Within r2SCAN, for the best-conducting or the mean polarisation, tetragonal zirconium trialuminide is found to have an energy ħω_pl of the lowest plasma resonance (highest-conductivity or mean polarisation) of 16.47 eV.

Within r2SCAN, for the best-conducting or the mean polarisation, Mo$_{3}$Si$_{4}$Y$_{2}$ (space group #14) (remark: above a zero of ε1 at 6.46 eV that is too damped to count) is found to have an energy ħω_pl of the lowest plasma resonance (highest-conductivity or mean polarisation) of 18.84 eV.